Simulation summary

PtPdAl (space group Pnma), Si substituting for Al, 1 in 8 by HSE06 hybrid DFT -> DOS within ~0.4 eV of E<sub>F</sub> 0.263 states/eV per atom
B2 CoGa, Hg substitutional on Ga, 1 in 16 by DFT-LDA -> DOS within ~0.4 eV of E<sub>F</sub> 0.630 states/eV per atom